Computed values

compound & symmetry & theory & result \\
\hline
ordered Mg0.5Zn0.5Pd7 & P4/mmm & r2SCAN meta-GGA & 4d-projected local density of states at the Fermi level per eV per palladium atom 1.35; 3d-projected local density of states at the Fermi level per eV per zinc atom 0.005 \\
Ca2 N2 Ni3 & Cmce & r2SCAN meta-GGA & 3d-projected local density of states at the Fermi level per eV per calcium atom 0.15; 3d-projected local density of states at the Fermi level per eV per nickel atom 0.51; 2p-projected local density of states at the Fermi level per eV per nitrogen atom 0.28 \\
Al5 Ba1 Cu2 & Immm & r2SCAN meta-GGA & bulk elastic modulus 76 GPa \\
In2 Pd5 Rh1 & Pbam & r2SCAN meta-GGA & (ρλ)_max (worst transport axis) 13.9 ×10⁻¹⁶ Ω m² \\